Computed values

We ran the study of adsorption in HSE06 (starting from r2SCAN+rVV10's structures) on the (102) surface of MgAl2SiN4 [I-42m] and found that its adsorption energy of CO by HSE06 is -1.32 eV. We ran the study of adsorption in HSE06 (starting from r2SCAN's structures) on the (1 0 2) surface plane of ZrCuSiAs-type LaZnAsO and found that its adsorption energy of CO by HSE06 is -0.23 eV. When the (0 0 1) surface plane of chalcopyrite cadmium tin diphosphide [I4̄2d, #122] is calculated with the study of adsorption in HSE06 (starting from r2SCAN's structures), the adsorption energy of CO by HSE06 is -0.16 eV. When the (1 1 0) surface plane of ZnSnAsP [I2₁2₁2₁, #24] (slab: large) is calculated with the study of adsorption in HSE06 (starting from r2SCAN's structures), the adsorption energy of CO by HSE06 is -0.81 eV. We ran the study of adsorption in HSE06 (starting from r2SCAN's structures) on the (1 1 0) surface plane of Li₄Ca₃P₄ [Immm, #71] and found that its adsorption energy of CO by HSE06 is -0.78 eV. When the (001) surface of Ru2Pt [I4/mmm] is calculated with the study of adsorption in HSE06 (starting from r2SCAN's structures), the adsorption energy of CO by HSE06 is -2.256 eV. When the (0 0 1) surface plane of CsVOF₄ (cesium tetrafluorooxovanadate(V)) [Pnma, #62] is calculated with the study of adsorption in HSE06 (starting from r2SCAN's structures), the adsorption energy of CO by HSE06 is -0.08 eV. We ran the study of adsorption in HSE06 (starting from r2SCAN's structures) on the (1 0 0) surface plane of rocksalt manganous oxide and found that its adsorption energy of CO by HSE06 is -0.12 eV, its adsorption energy of H2O by HSE06 is -0.37 eV and its adsorption energy of CO less that of H2O by HSE06 is 0.25 eV. When the (1 0 0) surface plane of BaC₄O₄ (barium squarate) [I4/mcm, #140] is calculated with the study of adsorption in HSE06 (starting from r2SCAN+rVV10's structures), the adsorption energy of CO by HSE06 is -0.65 eV. We ran the study of adsorption in HSE06 (starting from r2SCAN's structures) on the (110) surface of Zn2AsI [I-42d] and found that its adsorption energy of CO by HSE06 is -0.17 eV. We ran the study of adsorption in HSE06 (starting from r2SCAN's structures) on the (1 1 0) surface plane of B2 ScRh (slab: large) and found that its adsorption energy of CO by HSE06 is -2.06 eV. When the (1 0 1̄) surface plane of AlSb₂Te₂Cl₄ [P1̄, #2] is calculated with the study of adsorption in HSE06 (starting from r2SCAN+rVV10's structures), the adsorption energy of CO by HSE06 is -0.16 eV. We ran the study of adsorption in HSE06 (starting from r2SCAN+rVV10's structures) on the (0 0 1) surface plane of CdSnGeAsP [P1, #1] and found that its adsorption energy of CO by HSE06 is -0.20 eV. When the (1 1 0) surface plane of chalcopyrite silver thioaluminate [I4̄2d, #122] is calculated with the study of adsorption in HSE06 (starting from r2SCAN's structures), the adsorption energy of CO by HSE06 is -0.46 eV. When the (1 1 0) surface plane of CuTaO₃ [C2/m, #12] is calculated with the study of adsorption in HSE06 (starting from r2SCAN's structures), the adsorption energy of CO by HSE06 is -0.47 eV. When the (112̄0) surface plane of CsUBr₆ (cesium hexabromouranate(V)) [R3̄, #148] is calculated with the study of adsorption in HSE06 (starting from r2SCAN+rVV10's structures), the adsorption energy of CO by HSE06 is -0.07 eV. We ran the study of adsorption in HSE06 (starting from r2SCAN's structures) on the (1 3 0) surface plane of ThHf₄N₆ [Cmcm, #63] and found that its adsorption energy of CO by HSE06 is -1.414 eV. We ran the study of adsorption in HSE06 (starting from r2SCAN's structures) on the (0 1 0) surface plane of Cs₂Ag₂ZrTe₄ [C222, #21] and found that its adsorption energy of CO by HSE06 is 0.00 eV. We ran the study of adsorption in HSE06 (starting from r2SCAN's structures) on the (1 1 0) surface plane of CrTiTaO₆ [P4₂nm, #102] and found that its adsorption energy of CO by HSE06 is -0.72 eV. When the (0 1 0) surface plane of MgHg₂Te₃ [Cc, #9] is calculated with the study of adsorption in HSE06 (starting from r2SCAN+rVV10's structures), the adsorption energy of CO by HSE06 is -0.33 eV. When the (100) surface of CdP2 [Pna21] is calculated with the study of adsorption in HSE06 (starting from r2SCAN's structures), the adsorption energy of CO by HSE06 is -0.18 eV. When the (110) surface of ZrCu2Zn [Fm-3m] is calculated with the study of adsorption in HSE06 (starting from r2SCAN's structures), the adsorption energy of CO by HSE06 is -2.449 eV. We ran the study of adsorption in HSE06 (starting from r2SCAN's structures) on the (1 2 2) surface plane of Ti₃WMo₂B₄ [Amm2, #38] and found that its adsorption energy of CO by HSE06 is -2.656 eV. We ran the study of adsorption in HSE06 (starting from r2SCAN+rVV10's structures) on the (1 0 0) surface plane of ordered CdSn₀.₅Ge₀.₅P₂ [I4̄, #82] and found that its adsorption energy of CO by HSE06 is -0.42 eV. When the (0 1 0) surface plane of ordered ZnSn₀.₅Si₀.₅N₂ [Pmn2₁, #31] is calculated with the study of adsorption in HSE06 (starting from r2SCAN's structures), the adsorption energy of CO by HSE06 is -0.34 eV. When the (010) surface of MgSiAsP [Cc] (slab: large) is calculated with the study of adsorption in HSE06 (starting from r2SCAN's structures), the adsorption energy of CO by HSE06 is -0.44 eV. We ran the study of adsorption in HSE06 (starting from r2SCAN+rVV10's structures) on the (100) surface of Bi2SeS2 [Pnma] (slab: large) and found that its adsorption energy of CO by HSE06 is 0.03 eV. When the (2 0 1̄) surface plane of ScInTe₃ [C2/m, #12] (slab: large) is calculated with the study of adsorption in HSE06 (starting from r2SCAN+rVV10's structures), the adsorption energy of CO by HSE06 is 0.01 eV. We ran the study of adsorption in HSE06 (starting from r2SCAN's structures) on the (0 0 1) surface plane of Ac₃Mg₂Au₃In [Amm2, #38] and found that its adsorption energy of CO by HSE06 is -1.10 eV. We ran the study of adsorption in HSE06 (starting from r2SCAN+rVV10's structures) on the (0001) surface of Mn3Si2Se6 [P-31c] and found that its adsorption energy of CO by HSE06 is -0.55 eV. We ran the study of adsorption in HSE06 (starting from r2SCAN+rVV10's structures) on the (1 2 2̄) surface plane of CsPI₃ [P2₁/c, #14] and found that its adsorption energy of CO by HSE06 is -0.05 eV. We ran the study of adsorption in HSE06 (starting from r2SCAN+rVV10's structures) on the (011̄2) surface plane of Cs₂PbNb₆Cl₁₈ [R3̄, #148] and found that its adsorption energy of CO by HSE06 is -0.07 eV.